[HSE] C18H15AlCl3P in P-1: computed band gap = 4.89 eV
[r2SCAN+rVV10 shifted to the HSE06 gap] Rb2Ba2US6 in C2/m: computed onset above band gap = 0.36 eV, onset of direct absorption at 10 per μm = 2.86 eV, direct absorption at 589 nm = 0.00 per μm, efficiency of an ideal solar cell 0.5 μm thick by direct absorption = 7.3 %
[r²SCAN] Sr2Ag3GaSn4 in P-4m2: electrons per atom (filled shells, Ag 4d) = 9.8, band centre from the Fermi level (filled shells, Ag 4d) = -5.23 eV, electrons per atom (filled shells, Ga 4s) = 1.2, band centre from the Fermi level (filled shells, Ga 4s) = -6.55 eV, electrons per atom (filled shells, Ga 4p) = 2.3, band centre from the Fermi level (filled shells, Ga 4p) = -3.64 eV
[r²SCAN] BaPdSn6 in P4/mmm: states at Fermi level with spin-orbit coupling = 0.54 per eV per atom
[r2SCAN+rVV10] Y5SbAs4 in I4/m: states at Fermi level with spin-orbit coupling = 0.09 per eV per atom
[r²SCAN] BaAu3Zn2 in Cmcm: volume = 21.7 Å³ per atom
[r²SCAN] SrI2·H2O in Pnma: electrons per atom (filled shells, O 2p) = 5.0, band centre from the valence band top (filled shells, O 2p) = -5.88 eV, electrons per atom (filled shells, H 1s) = 0.4, band centre from the valence band top (filled shells, H 1s) = -8.51 eV, electrons per atom (filled shells, I 5p) = 5.7, band centre from the valence band top (filled shells, I 5p) = -1.14 eV
[r2SCAN+rVV10] SrSnS2 in Pmc21: electron mass (along b) = 0.18 m_e, electron mass (along a) = 0.19 m_e, electron mass (along c) = 0.47 m_e
[r²SCAN] Sr2Pd3ZnAl4 in P-4m2: formation energy = -0.64 eV per atom
[r2SCAN+rVV10] ytterbium dibromide in Pbcn: electron mass (along c) = 0.30 m_e, electron mass (along b) = 0.30 m_e, electron mass (along a) = 0.32 m_e
[r²SCAN] Ba2MgGa3 in Imm2: resistivity times mean free path along worst axis = 87.1 ×10⁻¹⁶ Ω m², spin polarisation of current = 25 %
[r²SCAN] TiCrAlC in P63mc: elastic constant (C11) = 284 GPa, elastic constant (C12) = 50.2 GPa, elastic constant (C13) = 66.3 GPa, elastic constant (C33) = 295 GPa, elastic constant (C44) = 134 GPa